DFT results

* NaCeCdCl6 (P-31c): r2SCAN+U spin splitting between the valence band edges 1.97 eV, opposite-spin conduction band edge above the CBM 0.75 eV
* kosmochlor (NaCrSi2O6): r2SCAN+U spin splitting between the valence band edges 1.06 eV, opposite-spin conduction band edge above the CBM 0.86 eV
* SrIrF6 (C2/m, No. 12): r2SCAN spin splitting between the valence band edges 0.25 eV, opposite-spin conduction band edge above the CBM 2.47 eV
* FeV3(PO4)6 (R3, No. 146): r2SCAN+U spin splitting between the valence band edges 0.10 eV, opposite-spin conduction band edge above the CBM 0.03 eV
* CeVSbO6 (P-31c): r2SCAN+U spin splitting between the valence band edges 2.14 eV, opposite-spin conduction band edge above the CBM 0.28 eV
* Fr2NaEuF6 (Fm-3m, No. 225): r2SCAN spin splitting between the valence band edges 1.72 eV, opposite-spin conduction band edge above the CBM 3.75 eV
* Mn3(PO4)2 (P21/c, No. 14): r2SCAN+U spin splitting between the valence band edges 0.28 eV, opposite-spin conduction band edge above the CBM 0.31 eV
* Ba3V2S7 (P63, No. 173): r2SCAN+rVV10 spin splitting between the valence band edges 0.76 eV, opposite-spin conduction band edge above the CBM 0.27 eV